amorphous In-Ga mixed oxide with a molar In-to-Ga ratio of 1:1, O vacancy with one H 3.1 Å away (charge 0; as H on metal; the missing O was bonded to 1 In and 2 Ga; the metals nearest to the vacant site are Ga at 1.9 Å, Ga at 2.2 Å, In at 2.2 Å, Ga at 2.6 Å and Ga at 3.5 Å) / DFT-HSE06 (remark: not checked against measurements; a learned potential made the glass; it may ionize in a larger cell) / energy above the average of the two neighbouring charge states (positive values indicate a form that is never stable): 1.57 eV
m-Hf0.5Zr0.5O2 (011) slab in vacuum (P21/c, 8 cation layers), alternating planes of hafnium and zirconium, oxygen atoms added as peroxide, 1 on each face per 38 Å² cell / one-shot HSE06 on r2SCAN+rVV10 orbitals and geometries (remark: not checked against measurements; the k-mesh can miss a band edge) / EA (bulk band edge, higher-vacuum-level surface): 2.90 eV / depth of the bulk conduction band minimum below vacuum on the lower-vacuum-level side: 2.76 eV
16.4 N atoms nm⁻² on initially bare CoSi2(111) ending in a Si-Co-Si trilayer, removal of one surface atom as Co(g), 1.10 nm² slab cell / rev-vdW-DF2//r2SCAN+rVV10 (remark: not checked against measurements; a rebuilt layer, which a real surface needn't reach; an upper bound; r2SCAN+rVV10's magnetism here may be an artefact) / removal energy at the easiest site found, with any ligands taken from the surface: 5.30 eV
the gas-phase protolysis W(CH3)4(NH2)2 + NH3 → W(CH3)3(NH2)3 + CH4 / ωB97M-V//ωB97X-D3(BJ) (remark: this method missed its lab check on activation energies) / ΔH‡ (298 K, singlet path, vs. separated reactants): 61.0 kJ/mol
gaseous SeO2Cl, name: chlorodioxoselenium / binary-encounter-Bethe (BEB) theory on G0W0 levels//ωB97X-D3(BJ) (remark: not checked against measurements) / total EI cross section (12 eV): 0.0204 Å² / total EI cross section (15 eV): 0.796 Å² / total EI cross section (20 eV): 2.79 Å² / total EI cross section (30 eV): 5.82 Å² / total EI cross section (50 eV): 8.62 Å² / total EI cross section (70 eV): 9.41 Å²
gaseous Os2(C5H4Me)2(CO)4 in the saturated vapor over solid Os2(C5H4Me)2(CO)4, molecular crystal, space group P21/c, 2 formula units per primitive cell, hypothetical packing copied from the Ru analogue / PBE0-D4//rev-vdW-DF2 (remark: the same calculation in rev-vdW-DF2 missed its lab check on differences between like compounds; melting and decomposition are ignored; this method overstates metal-organics' vapor pressures, on average over tenfold) / yi at T_sat(1 Torr): 1
Ir(111), with a quarter layer of O in fcc hollows (2×2), band of the C-C stretch of CH3 bonded to C (mixed with the rock of CH3 bonded to C; bend of CH bonded to two C and Ru; one mode per cell) at the reacting site after the step Ru(EtCp)2 → C14H17Ru* + H* (Ru(EtCp)2 dissociates at a C-H bond of an ethyl's CH3), 1.0 nm² cell / r2SCAN+rVV10 (remark: such values missed their lab check in r2SCAN+rVV10; the product may have lower forms) / vibrational frequency in the harmonic approximation: 985 cm-1 / harmonic vibrational frequency upon H-to-D isotopic substitution: 762 cm-1
hydroxylated α-cristobalite SiO2(101) (single silanols, 4.9 OH/nm²), band of the Hf-O stretch of OH bonded to Hf (mixed with the bend of OH bonded to Hf; the lower in wavenumber of 2 such; 2 modes per cell) at the reacting site before the step Hf-O-H* + HfCl4 → Hf-O-HfCl3* + HCl (earlier: HfCl4 binds at O-H and loses Cl as HCl, then H2O replaces the grafted group's Cl with OH, releasing HCl (three times)), 1.6 nm² per periodic cell / rev-vdW-DF2 / mean bond length ⟨r⟩ of the stretching bonds: 2.028 angstrom
adsorbed SiH2CH3 on the Si-terminated (10-12) surface of TaSi2 at a preadsorbed Si coverage of 11.8 atoms nm⁻², slab cell with a surface area of 1.53 nm² / rev-vdW-DF2 (remark: this method missed its lab check on clean surfaces) / ΔE_form with CH4, SiH4 and H2 gases as the energy reference: -0.70 eV / change in adsorption energy relative to the clean surface (positive = weaker binding): 0.13 eV
cubic BAs [F-43m], Si migration by the interstitial mechanism, path: the lowest for long-range travel, charge 0 / DFT-r2SCAN (remark: a rival form or path lies close; not checked against measurements) / lowest eigenvalue of the saddle-point elastic dipole tensor relative to the orientation-averaged ground state (positive for lattice expansion): -11.5 eV / ΔP2 (ΔP1 ≤ ΔP2 ≤ ΔP3), principal values of the saddle-point elastic dipole minus the orientation-averaged ground-state dipole, positive = expansive: -8.4 eV / maximum eigenvalue of the elastic dipole difference P_saddle − ⟨Pgs⟩, with ⟨ ⟩ the average over orientations (positive = expansive): 13.8 eV
surface step MoO2Br2* + H* ⟶ MoO2Br* + HBr* on Mo5Si3(110) terminated by Si / optB88-vdW//rev-vdW-DF2 (remark: this method puts whole depositions too far uphill) / ΔrE for separately adsorbed species: 1.20 eV
HfO2/SiO2 on Si(001), interstitial O (charge 0; 1.4 Å into the amorphous SiO2 from the Si/SiO2 interface at the channel's upper face; nearest its centre are O at 0.0 Å, Si at 1.6 Å and Si at 1.6 Å) in a stack / PBEsol on HSE06 geometries (remark: atoms' shifts narrowly missed their lab check; one small model of the interface; atoms move off their sites) / average initial-state Si 2p BE shift due to the defect for 2 atoms 1.6 Å from its center: -0.14 eV / initial-state ΔBE(O 1s) due to the defect (single atom, 3rd highest ΔBE of 3 site types 2.6 Å from defect center): -0.23 eV / ground-state (initial-state) O 1s binding-energy shift due to the defect, averaged over 2 atoms 2.6 Å from the defect's centre, 2nd highest in value of the 3 sorts at that distance: -0.07 eV / initial-state ΔBE(O 1s) due to the defect (single atom, highest ΔBE of 3 site types 2.6 Å from defect center): 0.01 eV / defect-induced initial-state ΔEB(O 1s) for one atom at a distance of 2.7 Å from the defect center: -0.01 eV / defect-induced initial-state ΔEB(O 1s) for one atom at a distance of 3.3 Å from the defect center: 0.04 eV
zinc-blende GaAs [F-43m], S on As's site next to a vacancy of Ga, charge 0, spin 1, about Cs symmetry, nucleus: As with 4 Ga at 2.45 to 2.48 Å, 4.11 Å from the atom with the most spin, mean of 2 alike / r2SCAN on HSE06 geometries (remark: the ground state is unsure) / ⁷⁵As nuclear quadrupole coupling constant: 14.4 MHz / net unpaired spin inside the atomic Voronoi polyhedron: 0.043 electrons
amorphous Ga-Zn mixed oxide with a molar Ga-to-Zn ratio of 1:5, O atom (neighbours Zn at 1.84 Å (which has 3 O), Zn at 1.89 Å (4 O), Zn at 1.94 Å (4 O); 2.89 Å from the defect) at an O vacancy (charge 0; the missing O was bonded to 1 Ga and 2 Zn; nearest metals Ga at 1.6 Å, Zn at 1.7 Å, Zn at 2.4 Å, Zn at 2.8 Å and Zn at 2.8 Å) / r2SCAN with a full core hole (remark: such values missed their lab check; a learned potential made the glass) / O K-edge absorption onset shift relative to the same atom without the defect: -0.37 eV / O K-edge absorption centroid shift relative to the same atom without the defect: 0.02 eV
C diffusion along the coincidence interface of Rh(111) with N-terminated wurtzite AlN(000-1), coincidence-site match of 4:3 surface cells, θ = 30°, AlN strain -0.1%, -0.1% / DFT-PBEsol (remark: the same calculation in r2SCAN missed its lab check; an idealized interface) / energy of substitutional C above the most favourable C configuration there: 0.64 eV / interstitial C energy relative to the most stable C site there: 0.00 eV
interstitial fluorine in amorphous indium gallium zinc oxide (In:Ga:Zn = 2:2:1), averaged over sites / DD-PBE0 + transition-state theory with r2SCAN prefactors (remark: a learned potential made the glass; not checked against measurements; a lower hop is often missed; one hop doesn't show how mobile it is) / log10 of the F jump frequency per second via the lowest-barrier path, q = -1, at 100 °C: 1.0 / log10 of the F jump frequency per second via the lowest-barrier path, q = -1, at 250 °C: 4.3 / log10 of the F jump frequency per second via the lowest-barrier path, q = -1, at 400 °C: 6.2